DFT results

monoclinic Ca7Ir16NbO48 in C2/m by r²SCAN -> V/N 12 Å^3/atom
tetragonal MgInGaTe4 in I-4, metal: Mg by r2SCAN+rVV10 -> onset voltage of reduction relative to magnesium 0.88 V, specific capacity for the first step of reduction by magnesium 37 mAh/g, upper limit of the electrochemical stability window vs. Mg 1.03 V, theoretical Mg capacity of the first oxidation plateau 37 mAh/g
Eu3InO in Pm-3m by r2SCAN+rVV10 -> calculated band gap 0.0 eV
monoclinic LiBa16Cu15O24 in Cm, non-spin-polarized by r2SCANh -> ρ 5.00 g/cm3
monoclinic Zn2Ta2O7 in C2, non-spin-polarized by r2SCANh -> enthalpy of formation -2.5 eV/atom
orthorhombic FeCo2Ge2 in Pmma by r²SCAN -> ρ 8.39 g/cm3, signed distance to the hull of all other phases (positive above) 111 meV per atom, crystal binding energy relative to isolated atoms 4.42 eV/atom, total DOS at the Fermi energy 0.71 per eV per atom
monoclinic Bi7MnSb24Se48 in Cm by r2SCAN+rVV10 (remark: the magnetic order is undecided) -> largest local moment 4.35 μ_B, spontaneous magnetization 0.02 T, absolute spin polarisation at the Fermi level 10 %, energy change from FM to the most stable non-FM ordering 0.0 meV per magnetic atom
orthorhombic LaSc2O4(001) surface in Cmcm by r2SCAN+rVV10 -> surface formation energy 1.5 J m-2
Ca4Bi2O in I4/mmm by the Wannier-Mott model (on r2SCAN's masses and permittivity) (remark: by the Wannier-Mott model) -> calculated binding energy of the exciton associated with the optical gap 0.03 eV
tetragonal Ga4SnSb2Se(211) surface in I-42m by r²SCAN -> surface formation energy 0.5 J m-2
triclinic CuIn3Se5 in P1 by HSE -> net magnetization 0.0 μ_B/atom
monoclinic GaAl2Te3 in C2/m, neutral aluminum vacancy defect, Al-rich growth conditions by r²SCAN -> formation energy 2.1 eV
CdZn3S4 in P-43m, (100) surface by RPBE -> RPBE adsorption energy of H 1.36 eV
monoclinic OsSbSe in P2_1/c by HSE06 with spin-orbit coupling where it matters, at 300 K -> hole density-of-states effective mass (HSE06) 1.41 m₀
rhombohedral MnSi2Te4(0001) surface in R-3m by r2SCAN+rVV10 -> work function Φ 4.6 eV
trigonal PtTe2 in P-3m1, orbitals: Pt Te by r2SCAN+D4 -> Pt d character at the conduction band minimum of the free-standing monolayer 27 %, Te s-orbital character of the CBM in the freestanding monolayer 2 %, Te p-projected share of the lowest unoccupied states of the isolated monolayer 66 %
monoclinic Sc5HfN6(131) surface in C2/m by r²SCAN -> adsorption energy of intact H2 (r²SCAN) -0.09 eV
GeSi3 in P-4m2, neutral Si vacancy, Si-rich by r²SCAN -> formation energy 3.7 eV
triclinic Dy2HfO5 in P-1 by r²SCAN -> bulk modulus B 170 GPa
monoclinic Nb6C5(131) surface by r²SCAN -> adsorption energy of intact NH3 (r²SCAN) -1.01 eV
tetragonal HoNiSb2 in P4/nmm by GGA-PBEsol (remark: 4f moments left out) -> net magnetization 0.0 μ_B/atom
tetragonal EuCu4P3 in P4/mmm by r2SCAN+rVV10 -> enthalpy of formation -0.5 eV/atom
hexagonal PdBi in P6_3/mmc by r²SCAN -> bulk modulus B 100 GPa
PaVB4 in Pbam by r²SCAN -> ρ 8.76 g/cm3, signed distance to the hull of all other phases (positive above) -35 meV per atom, crystal binding energy relative to isolated atoms 6.72 eV/atom, total DOS at the Fermi energy 0.30 per eV per atom